| Compound | Method | Remark | Reaction threshold energy from thermochemistry at 0 K [eV] |
|---|---|---|---|
| the gas-phase dissociative electron attachment e⁻ + GaH2Ph → GaHPh + H⁻ | CCSD(T)//ωB97X-D3(BJ) | not checked against measurements | 2.77 |